First-principles data

Task: estimate the DFT (PBE) result for Al3Mo4Sc2C3 (Cmcm) (+0.8% (001) biaxial strain).
Answer: longest distance from Al to its first shell of neighbours 2.814 Å and strain normal to the (001) plane -0.581 %

Q: What does DFT (r2SCAN) give for Ni2PtCoSi4 (Pm) (remark: doubtful: it includes the strain energy of another functional's geometry)?
A: The formation energy is -0.52 eV/atom.

Task: estimate the DFT (LDA) result for TaNb2TiCo8 (P3m1).
Answer: density of states within about 0.4 eV of the Fermi level 1.524 states/eV per atom, spin polarisation near the Fermi level -3.55 % and largest spin moment on one atom 0.335 μB

Task: estimate the DFT (PBEsol) result for Ru3VZr2Si3 (Amm2).
Answer: formation energy -0.81 eV/atom

Q: What does LAK give for ordered In0.75Al0.25Sb (Pm)?
A: The volume is 35.7 Å³/atom.

Task: estimate the DFT (PBE) result for TiIn3N4 (Pm-3m).
Answer: formation energy 0.03 eV/atom

Task: estimate the HSE06@PBE result for BeCaS4 (P2_1/c).
Answer: calculated smallest direct gap 3.163 eV

Q: What does DFT (LDA) give for ordered Mg0.375Zn0.625O (Pm) ([001] axis strained uniaxially by -1%)?
A: The lattice constant a is 7.582 Å, the lattice constant b is 3.235 Å, the lattice constant c is 7.479 Å, the density is 4.794 g/cm³, the mean distance to the nearest neighbour is 1.947 Å and the shortest distance from O to its first shell of neighbours is 1.938 Å.

Task: estimate the DFT (PBEsol) result for Zn2V6CSe (P4/mmm) (at the lattice parameters of Mn6Zn2CSe).
Answer: net magnetic moment 0.12 μB/atom

Q: What does HSE06@PBE give for K4AlTaCl12 (R-3m) (+2.4% biaxial strain in the (10-10) plane)?
A: The calculated smallest direct gap is 2.907 eV.

Task: estimate the DFT (PBE) result for ordered MnS0.5Te0.5 (P2_1/m) ([001] axis strained uniaxially by -2.4%).
Answer: volume 19.9 Å³/atom

Q: What does DFT (PBEsol) give for ordered Sc0.5In0.5N (Pm) ([100] axis strained uniaxially by -3%)?
A: The lattice constant a is 5.433 Å, the lattice constant b is 3.271 Å, the lattice constant c is 7.910 Å, the density is 6.656 g/cm³, the mean distance to the nearest neighbour is 2.222 Å and the shortest distance from N to its first shell of neighbours is 2.170 Å.

Task: estimate the DFT (PBE) result for NaLiIr2O4 (P2/m) (+2.4% biaxial strain in the (010) plane, other dimensions held).
Answer: mean electron effective mass 1.05 m_e

Task: estimate the DFT (PBEsol) result for W4Nb (R-3m).
Answer: density of states within about 0.2 eV of the Fermi level 0.398 states/eV per atom

Task: estimate the DFT (r2SCAN) result for LuYO3 (P3m1) ([0001] axis strained uniaxially by +1.6%).
Answer: volume 13.2 Å³/atom

Q: What does DFT (PBEsol) give for Sc3BPb (Pm-3m)?
A: The lowest optical phonon at the zone centre (negative if imaginary) is 109.9 cm⁻¹.